Bi2SeS2 (space group Pnma, #62) by HSE06 → calculated band gap 1.6 eV
KNaAl2Si2Te2Se6 (space group P1) by HSE06 → calculated band gap 2.6 eV